Simulation summary

formula & system & functional & remark & result \\
\hline
the aqueous cleavage of the Ge-N bond of GeF3-NH2 (a cluster model of the oxidised surface of a nitride of Ge) by H2O2 (keeping its O-O bond) & 3 further explicit waters, etchant at 1 mol/L, associative path & r2SCAN-D4/SMD//B3LYP-D4 & this method missed its lab check; in ωB97M-V/SMD it lies below a neighboring minimum, so is no barrier from that side & Gibbs energy of the third transition state relative to the separated reactants (H transfer, 25 °C) -22.5 kJ/mol \\
splitting of the SiH2-Si bond by NH2O⁻ at a (100)-type edge atom of a water-solvated ten-atom silicon cage with dangling bonds saturated by hydrogen & associative attack at 1 molar etchant, with 3 more water molecules included explicitly & ωB97M-V/SMD//B3LYP-D4 & this method missed its lab check; no saddle was found, so a constrained structure stands in for it; in ωB97M-V/SMD it lies below a neighboring minimum, so is no barrier from that side & Gibbs energy of the third transition state relative to the separated reactants (Si-O forms, 25 °C) 36.6 kJ/mol \\
the aqueous cleavage of the Hf-O bond of HfF3-OHf(OH)3 (a cluster model of HfO2) by H2O2 (keeping its O-O bond) & 3 further explicit waters, etchant at 1 mol/L, a path on which the metal first binds the new group & LC-ωPBE-D3(BJ)/SMD//B3LYP-D4 & this method missed its lab check; in ωB97M-V/SMD it lies below a neighboring minimum, so is no barrier from that side; includes the metal's uptake of water; the metal may hold too few waters; forms with a further bridge, which can be much lower, were left out & Gibbs energy of the third transition state relative to the separated reactants (H transfer, 25 °C) -130.6 kJ/mol \\
In–O bond cleavage in InF2(H2O)-OIn(OH)2(H2O) (a cluster model of In2O3) by H2O2 in aqueous solution with the reagent's O–O bond left intact & 3 additional explicit H₂O, etchant at 1 mol L⁻¹, path starting with binding of the new group at the metal center & LC-ωPBE-D3(BJ)/SMD//B3LYP-D4 & this method missed its lab check; a structure keeps a stray imaginary mode; includes the metal's uptake of water; the metal may hold too few waters; forms with a further bridge, which can be much lower, were left out & Gibbs energy of the third transition state relative to the separated reactants (In-O breaks, 25 °C) -14.4 kJ/mol \\
acidic Si–O hydrolysis (cluster: Si(OSiH3)2F-OSiH3, model for: SiO2, etchant: aq. H3O⁺) & associative attack at 1 molar etchant, with 3 more water molecules included explicitly & ωB97M-V/SMD//B3LYP-D4 & this method missed its lab check; in ωB97M-V/SMD it lies below a neighboring minimum, so is no barrier from that side; probably too high, as the hydronium must stay beside the bond & Gibbs energy of the third transition state relative to the separated reactants (Si-O breaks, 25 °C) 79.2 kJ/mol \\
rupture of the Si–Si bond in SiH2F-SiH3 (a cluster representing silicon) by hydrolysis in aqueous medium with NH3 as promoter & associative attack at 1 molar etchant, with 3 more water molecules included explicitly & ωB97M-V/C-PCM//B3LYP-D4 & this method missed its lab check; in ωB97M-V/SMD it lies below a neighboring minimum, so is no barrier from that side & Gibbs energy of the third transition state relative to the separated reactants (H transfer, 25 °C) 28.4 kJ/mol \\
F⁻ attack on a SiF3-OSiH3 cluster representing SiO2 with Si–O bond rupture in aqueous medium & associative attack at 1 molar etchant, with 4 more water molecules included explicitly & PBE0-D3(BJ)/SMD//B3LYP-D4 & this method missed its lab check; in ωB97M-V/SMD it lies below a neighboring minimum, so is no barrier from that side & Gibbs energy of the third transition state relative to the separated reactants (2 H transfers, 25 °C) 2.3 kJ/mol; Gibbs energy of the fourth transition state relative to the separated reactants (H transfer, 25 °C) -0.4 kJ/mol \\
NH3-assisted Si(NHSiH3)(NH2)2-NH2 + H2O reaction (aqueous Si–N cleavage, silicon nitride cluster model) & associative attack at 1 molar etchant, with 3 more water molecules included explicitly & PBE0-D3(BJ)/SMD//B3LYP-D4 & this method missed its lab check & Gibbs energy of the third transition state relative to the separated reactants (Si-N breaks, 25 °C) 1.2 kJ/mol; Gibbs energy of the product complex relative to the separated reactants (25 °C) -42.1 kJ/mol \\
the aqueous cleavage of the Si-O bond of Si(OH)3-OZr(OH)3 (a cluster model of a silicate of Zr) by water (helped by H3PO4) & 3 further explicit waters, etchant at 1 mol/L, associative path & ωB97M-V/SMD//B3LYP-D4 & this method missed its lab check; includes the metal's uptake of water; the metal may hold too few waters; forms with a further bridge, which can be much lower, were left out & Gibbs energy of the third transition state relative to the separated reactants (Si-O breaks, 25 °C) 11.0 kJ/mol \\
the aqueous cleavage of the Si-N bond of Si(OH)F2-NHSiH3 (a cluster model of silicon nitride) by H2F3⁻ & 3 further explicit waters, etchant at 1 mol/L, associative path & PBE0-D3(BJ)/SMD//B3LYP-D4 & this method missed its lab check; no saddle was found, so a constrained structure stands in for it & Gibbs energy of the third transition state relative to the separated reactants (Si-N breaks, 25 °C) -0.9 kJ/mol \\
H3PO4-assisted attack of water on SiF3-OGa(OH)2(H2O) (a cluster representing gallium silicate) that breaks the Si–O bond in aqueous solution & associative attack at 1 molar etchant, with 3 more water molecules included explicitly & ωB97M-V/SMD//B3LYP-D4 & this method missed its lab check; the vibrations don't confirm a saddle; includes the metal's uptake of water; the metal may hold too few waters; forms with a further bridge, which can be much lower, were left out & Gibbs energy of the third transition state relative to the separated reactants (Si-O breaks and H transfer, 25 °C) 9.8 kJ/mol \\
the aqueous cleavage of the Si-O bond of SiF-O at a corner of the prism Si6O9, on the edge between its two triangles, whose other corners bear H (a cluster model of SiO2) by H3PO4 & 3 further explicit waters, etchant at 1 mol/L, associative path & ωB97M-V/SMD//B3LYP-D4 & this method missed its lab check; in ωB97M-V/SMD it lies below a neighboring minimum, so is no barrier from that side & Gibbs energy of the third transition state relative to the separated reactants (H transfer, 25 °C) 63.3 kJ/mol \\
etch reaction of SiH2(OH)-SiH3 with NH4⁺/F⁻ (silicon cluster model, Si-Si bond breaking, aqueous) & associative mechanism, 3 additional explicit waters, preformed etchant complex at 1 mol/L & LC-ωPBE-D3(BJ)/SMD//B3LYP-D4 & this method missed its lab check; in ωB97M-V/SMD it lies below a neighboring minimum, so is no barrier from that side & Gibbs energy of the third transition state relative to the separated reactants (H transfer, 25 °C) 62.3 kJ/mol \\
the aqueous cleavage of the Si-N bond of Si(OH)3-NHSiH3 (a cluster model of silicon nitride) by F⁻ & 6 further explicit waters, etchant at 1 mol/L, associative path & ωB97M-V/C-PCM//B3LYP-D4 & this method missed its lab check; in ωB97M-V/SMD it lies below a neighboring minimum, so is no barrier from that side & Gibbs energy of the third transition state relative to the separated reactants (H transfer, 25 °C) 40.1 kJ/mol; Gibbs energy of the fourth transition state relative to the separated reactants (Si-N breaks, 25 °C) 30.4 kJ/mol \\
SiF3-OSi(OH)3 + H2O Si-O bond-cleavage step in water with CH3COOH help, on a cluster model of SiO2 & associative attack at 1 molar etchant, with 3 more water molecules included explicitly & r2SCAN-D4/SMD//B3LYP-D4 & this method missed its lab check; in ωB97M-V/SMD it lies below a neighboring minimum, so is no barrier from that side & Gibbs energy of the third transition state relative to the separated reactants (2 H transfers, 25 °C) 4.0 kJ/mol \\
Si-N bond breaking by 2 HF (aqueous, Si3N4 cluster model Si(OH)F2-NHSiH3) & associative mechanism, 3 additional explicit waters, preformed etchant complex at 1 mol/L & DLPNO-CCSD(T)/CBS//B3LYP-D4 plus ωB97M-V/SMD solvation & this method missed its lab check; no saddle was found, so a constrained structure stands in for it & Gibbs energy of the third transition state relative to the separated reactants (Si-N breaks, 25 °C) -1.7 kJ/mol \\